r2SCAN+rVV10 predicts that trisilylamine adsorbed on Ge(100)-(2×1), with one H on each dimer atom (adsorbed as the whole molecule, 0.78 per square nanometre) has a d_min(Si_ads···H_surf), nonbonded of 2.83 Å. r2SCAN+rVV10 predicts that Si2H6 on 4H-SiC(0001) terminated by one H atom per surface Si atom (adsorbed as the whole molecule, 1.02 per square nanometre) has a d_min(Si_ads···H_surf), nonbonded of 3.19 Å, a largest Δr(Si–Si) upon adsorption of 0.002 Å and a largest change in d(Si–H) from the free to the adsorbed molecule of -0.001 Å. r2SCAN+rVV10 predicts that SiPh(OMe)3 adsorbed on Si0.5Ge0.5(100)-(2×1), with one H on each dimer atom (adsorbed as the whole molecule, 0.41 per square nanometre) (remark: one random arrangement of the alloy) has a d_min(Si_ads···H_surf), nonbonded of 2.97 Å.